Computed values

Within DD-r2SCANH, a molybdenum dopant on a magnesium site in cubic magnesium peroxide (on 1 of 16 sublattice sites) is found to have a calculated gap between filled and empty levels of 4.207 eV.
The neutral phosphorus vacancy in filled skutterudite Fe4P12Th (34-atom supercell) was studied in DFT-PBEsol, where its calculated gap between filled and empty levels equals 0.000 eV.
A tin dopant on an indium site in AgCl6InLi2 in R3 (on 1 of 4 sublattice sites) was studied in PBE0, where its calculated gap between filled and empty levels equals 1.624 eV, its net spin moment of the cell equals 1 μB and its largest spin moment on one atom equals 0.299 μB.
Cl4FTiTl2 in P4/mmm was studied in DFT-HSE06, where its calculated gap between filled and empty levels equals 2.239 eV and its largest spin moment on one atom equals 0.754 μB.
Within B1WC, As substituting for Te in RbAuTe in P63/mmc (1 in 8) is found to have a calculated gap between filled and empty levels of 0.000 eV.
Within DFT-HSE06, Cl4F2OsRb2 in C2/m is found to have a calculated gap between filled and empty levels of 2.174 eV and a largest spin moment on one atom of 1.181 μB.
Within rVV10, a phosphorus dopant on a selenium site in Mo2SeTe3 in P2/m (on 1 of 4 sublattice sites) is found to have a calculated gap between filled and empty levels of 0.000 eV.
The neutral phosphorus vacancy (site 3 of 4) in Al4CdP4Se in R3m (40-atom supercell) was studied in DFT-HSE06, where its calculated gap between filled and empty levels equals 0.000 eV.
Within DFT-PBEsol, a bismuth dopant on a sulfur site in Cd4SSeTe2 in I-42m (on 1 of 4 sublattice sites) is found to have a calculated gap between filled and empty levels of 0.000 eV.
Within GFN1-xTB (tight binding), a neutral Si vacancy (site 8 of 8) in SnSi8C in P1 (30-atom cell) is found to have a calculated gap between filled and empty levels of 0.000 eV.
Zn substituting for V in MgVO3 in Cmcm (12.5% Zn) was studied in DFT-HSE06, where its calculated gap between filled and empty levels equals 1.211 eV, its net spin moment of the cell equals 5 μB and its largest spin moment on one atom equals 0.790 μB.
A silicon dopant on an arsenic site in indium arsenide (on 1 of 16 sublattice sites) was studied in DFT-PBEsol, where its calculated gap between filled and empty levels equals 0.000 eV.
Re substituting for Si in CdI2-type SiS2 in P-3m1 (1 in 24) was studied in rVV10, where its calculated gap between filled and empty levels equals 0.136 eV.
A molybdenum dopant on a vanadium site in CuRb2S4V in Fddd (on 1 of 4 sublattice sites) was studied in DFT-HSE06, where its calculated gap between filled and empty levels equals 1.212 eV, its net spin moment of the cell equals 1 μB and its largest spin moment on one atom equals 0.764 μB.
Within DFT-PBEsol, the neutral chlorine vacancy in a sheet of ClHLu (24-atom supercell) is found to have a calculated gap between filled and empty levels of 0.000 eV.
Mn substituting for Co in TaCoCuAl in F-43m (1 in 8) was studied in DFT-r2SCAN (remark: doubtful: the moment doesn't fit the electron count, so bands are partly filled on this k-mesh), where its calculated gap between filled and empty levels equals 0.000 eV.
Within DFT-HSE06, a neutral Cr vacancy in AgCr4AlS8 in F-43m (28-atom cell) (remark: not the ground state) is found to have a calculated gap between filled and empty levels of 0.595 eV, a net spin moment of the cell of 18 μB and a largest spin moment on one atom of 3.081 μB.
Within DFT (LDA), Ge substituting for Al (4-fold site) in Ca2Al2O5 in Ima2 (1 in 8) is found to have a calculated gap between filled and empty levels of 0.249 eV.
Within DFT (LDA), Zn substituting for As in Cu3AsS4 in Pmn21 (1 in 4) is found to have a calculated gap between filled and empty levels of 0.000 eV.
AlGa4P2Sb3 in Cm was studied in DFT-HSE06 (remark: doubtful: the cell isn't fully relaxed), where its calculated gap between filled and empty levels equals 0.200 eV.
Within DFT-PBEsol, a tin dopant on a sulfur site (site 8 of 8) in zinc sulphide in P3m1 (with 12.5% tin) is found to have a calculated gap between filled and empty levels of 0.000 eV.
Within DFT-HSE06, a bismuth dopant on an arsenic site in chalcopyrite cadmium tin arsenide in I-42d (on 1 of 16 sublattice sites) is found to have a calculated gap between filled and empty levels of 0.097 eV.
An aluminum dopant on a germanium site (site 8 of 11) in Ge11Si2Sn3 in P3m1 (on 1 of 33 sublattice sites) was studied in DFT-HSE06, where its calculated gap between filled and empty levels equals 0.000 eV.
Within DFT (LDA), YO in R-3m is found to have a calculated gap between filled and empty levels of 0.000 eV.
Within SCAN, silicon-III is found to have a calculated gap between filled and empty levels of 0.000 eV.
Within DFT-HSE06, a tin dopant on an indium site (next to 3 P and 1 Sb) in GaIn3P2Sb2 in P3m1 (with 16.7% tin) (remark: doubtful: the moment doesn't fit the electron count, so bands are partly filled on this k-mesh) is found to have a calculated gap between filled and empty levels of 0.000 eV, a net spin moment of the cell of 0.778 μB and a largest spin moment on one atom of 0.179 μB.
A silicon dopant on an arsenic site in Al4AsP3 in P3m1 (on 1 of 4 sublattice sites) was studied in DFT-HSE06, where its calculated gap between filled and empty levels equals 0.000 eV.
A neutral Ga-on-As antisite (site 3 of 4) in Ga5AlN2As4 in P3m1 (48-atom cell) was studied in DFT-PBEsol, where its calculated gap between filled and empty levels equals 0.000 eV.
InSb5Te9 in P3m1 was studied in rVV10, where its calculated gap between filled and empty levels equals 0.020 eV.
Within GAM, Al3Ga3P5Sb in P3m1 is found to have a calculated gap between filled and empty levels of 0.000 eV.
Cr substituting for Cd in Cu2CdSiS4 in Pmn21 (1 in 4) was studied in r2SCAN+rVV10, where its calculated gap between filled and empty levels equals 0.325 eV.
Neutral interstitial oxygen in Hf2InNTi in P4/mmm (30-atom supercell) was studied in DFT-PBEsol, where its calculated gap between filled and empty levels equals 0.000 eV.